Computed values

Formula  Case  Method  Remark  Result
SiO2 on fully strained Si0.75Ge0.25(001) (a∥ = a_Si)  Si dangling bond (backed by two Si and one Ge, a centre of the Pb family) with added S near the interface, in the Si0.75Ge0.25, 0.9 Å away from interface 1  r2SCAN meta-GGA  one site in one model; one charge is only metastable; a lower structure may be missing; the passivant also bonds to other atoms; the defect moves or rebonds away from this site; the same calculation in HSE06 missed its lab check  (+1/0) charge transition level above the VBM of Si0.75Ge0.25 -0.17 eV
Si vacancy near the interface of HfO2/SiO2 on Si0.75Ge0.25(001) strained in-plane to Si  at 4.5 Å into Si0.75Ge0.25 off interface 4, the Si0.75Ge0.25 (001) lower face bordering SiO2, with bonds to 1 Ge and 3 Si  HSE06 hybrid DFT  one site in one model; includes a wider rearrangement of the stack; not converged with the cell's size; this method missed its lab check  (-1/-2) charge transition level above the VBM of Si0.75Ge0.25 0.73 eV; EC − Et (-1/-2, Si0.75Ge0.25) 0.18 eV; -1/-2 trap level above the valence band edge of amorphous HfO2 4.22 eV; E_CBM(a-HfO2) − ε(-1/-2) 1.34 eV; -1/-2 trap level above the valence band edge of amorphous SiO2 4.78 eV; E_CBM(a-SiO2) − ε(-1/-2) 2.69 eV
B on Si's site with added H near the interface of pseudomorphic Si0.75Ge0.25 on Si(001)  in the Si0.75Ge0.25, 3.4 Å away from interface 1  TASK  one site in one model; a metastable level in HSE06; the passivant doesn't stay bonded at the defect; its rebonding leaves an atom further out short of a bond; the same calculation in HSE06 missed its lab check  (-1/-2) charge transition level above the VBM of Si0.75Ge0.25 0.27 eV